{"compound": "VPd3Ni2Si2Ge", "space_group": "Pm", "method": "DFT-PBEsol", "remark": "doubtful: the cell and its end members may not have kept one structure", "mixing energy relative to VPd3Ni2Si3 and VPd3Ni2Ge3 in the Amm2 structure [meV atom⁻¹]": -17.81}